hexagonal InS [P63/mmc], starting from the P63/mmc structure by optB86b-vdW => calculated bandgap energy 0.75 eV; vs experiment: InS (β, orthorhombic, Pnnm): band gap = 2.07 eV (indirect)
Cu3In5Sn3Sb [Amm2], -0.8% uniaxial strain along [010] by PBEsol => lattice parameter along the a axis 4.504 Å, b lattice parameter 9.225 Å, c 13.44 Å, D_calc 7.392 g/cc, average nearest-neighbour interatomic distance 2.729 Å, shortest In–neighbor distance in the first coordination shell 2.655 Å
tetragonal RhSrBaO4 [I4mm] by PBE (remark: doubtful) => max. atomic spin moment m_s 0.649 Bohr magnetons
cubic AlAg2Li [Fm-3m], using the LiAg2In cell parameters by LAK => density of states within about 0.2 eV of the Fermi energy 0.310 states/eV per atom, mean Fermi velocity ⟨v_F⟩ 11.54 10⁵ m/s
BaSrZr2O6 [Amm2], -0.5% biaxial strain in the (001) plane by PBEsol => total energy per atom referenced to zero strain 0.806 meV per atom, avg. in-plane stress (+ = tension) -1.561 GPa
rhombohedral AlCuAsBr [R3m] by PBE+D3(BJ) => lattice parameter along the a axis 3.751 Å, c 20.50 Å, D_calc 4.892 g/cc, average nearest-neighbour interatomic distance 2.457 Å
YGa3N4 [P-6m2] by PBE => volume 13.1 Å3/atom
rock-salt LiCl [Fm-3m], +3% biaxial strain in the (111) plane, other dimensions held by r2SCAN => calculated minimum direct band gap 6.905 eV; vs experiment: unstrained LiCl (rock-salt, Fm-3m): band gap = 9.5 eV (approximate)
rhombohedral SnBi2PbO6 [R3] by LDA => lattice parameter along the a axis 5.969 Å, c 14.67 Å, D_calc 9.246 g/cc, average nearest-neighbour interatomic distance 2.167 Å
trigonal Al2YScO6 [P-3m1] by r2SCAN => hole effective mass (harmonic mean over directions) 1.201 m_e
trigonal MoNbSSe3 [P3m1] by PBE+D3(BJ) => D_calc 6.427 g/cc, average nearest-neighbour interatomic distance 2.518 Å, lattice parameter along the a axis 3.312 Å, c 12.45 Å, average distance from the Nb site to its 6 nearest neighbors 2.572 Å
ZrTi2Nb2N5 [R3m], +1.5% shear strain between [0001] and [1-100] by PET-OMat-S (machine-learned potential) => total energy per atom referenced to zero strain 1.243 meV per atom, σ_shear 2.505 GPa